{"compound": "rock-salt TiC", "method": "PBEsol", "largest normal-mode wavenumber at the simulation cell's Brillouin-zone center [cm^-1]": 597.5, "Voigt-Reuss-Hill Poisson ratio ν_VRH": 0.216, "longitudinal wave velocity of the polycrystalline aggregate [km/s]": 10.13, "isotropic aggregate V_S [km/s]": 6.093, "θ_D from elastic constants [K]": 934.3, "lab value": "Poisson's ratio 0.19 (face centered cubic), longitudinal speed of sound 10.03 km/s (298 K), transverse speed of sound 6.1 km/s (ceramic, 96% dense, pulse-echo ultrasonic), Debye temperature 940 K (from elastic constants, per gram-atom of alloy)"}
{"compound": "InP", "system": "-2.4% [110] uniaxial strain", "method": "TPSS", "hole conductivity effective mass (directional harmonic mean) [mₑ]": 0.118, "lab value": "unstrained InP (F-43m): hole mass 0.64 m_e (density-of-states)"}